Computed values

| Formula | Case | Theory | Remark | C_Q(¹¹⁵In) [MHz] |
|---|---|---|---|---|
| InGaZnO4 in the amorphous phase | In atom (bonded to 5 O; 3.84 Å from the defect) at an O vacancy holding one H (charge -1; as H on metal; the missing O was bonded to 1 In and 2 Ga; nearest metals Ga at 1.5 Å, Zn at 1.6 Å, Zn at 2.3 Å, Ga at 2.5 Å and Ga at 3.0 Å) | HSE06 on r2SCAN geometries | such values missed their lab check, which had only other elements; a learned potential made the glass; metals trap two of the electrons, and in HSE06 such forms are almost never as stable as charge +1; the sign means little, as η is near 1 | -137 |